Simulation summary

At the r2SCAN level, KNiTiO4 (Pnma, No. 62) shows a highest spin magnetic moment among all atomic sites of 0.880 μ_B. At the r2SCAN level, Cr2PtO5 (Cmcm, No. 63) shows a highest spin magnetic moment among all atomic sites of 2.820 μ_B. At the PBE+U level, Sn5ZrCr4O15 (Cmm2) shows a highest spin magnetic moment among all atomic sites of 2.880 μ_B. At the LDA+U level, ordered Ba0.5Sr0.5MnO3 (P-6m2, No. 187) (+1.2% uniaxial deformation along [1-100]) (remark: not the ground state) shows a highest spin magnetic moment among all atomic sites of 3.000 μ_B. According to r2SCAN, MnI2 (P-3m1, No. 164) (under an applied pressure of 8 GPa) (remark: not the ground state) has a highest spin magnetic moment among all atomic sites of 4.302 μ_B. As measured, MnI2 (CdI2 type, P-3m1) at ambient pressure has an ordered moment of 4.6 μB (for Mn, helimagnetic phase). At the SCAN level, FeTiO3 (R3c, No. 161) shows a highest spin magnetic moment among all atomic sites of 3.647 μ_B. Measurements on FeTiO3 (ilmenite, R-3) find an ordered moment of 4 μB (for Fe). At the RPBE level, PdNiAg2 (Pmmm) (-0.8% biaxial strain in the (010) plane) shows a highest spin magnetic moment among all atomic sites of 0.461 μ_B, an elastic strain energy of 0.678 meV/atom and a mean in-plane stress (negative in compression) of -0.848 GPa. According to LDA, Ti2CoSi (F-43m, No. 216) (under biaxial strain of -2% in the (001) plane) has a highest spin magnetic moment among all atomic sites of 1.157 μ_B, an elastic strain energy of 7.572 meV/atom and a mean in-plane stress (negative in compression) of -4.131 GPa.